Calculated properties

HSE06+D3 run on Bi3SbP4S4 (space group P1, triclinic) (remark: doubtful: the reference from which the result counts may be unsound) finished: enthalpy of mixing ΔH_mix from the P1 end members SbPS and BiPS = -15.61 meV per atom
r2SCAN+D3(BJ) run on BiSbP2S2 (space group P1, triclinic) (remark: doubtful: the cell and its end members may not have kept one structure) finished: enthalpy of mixing ΔH_mix from the P1 end members SbPS and BiPS = -0.283 meV per atom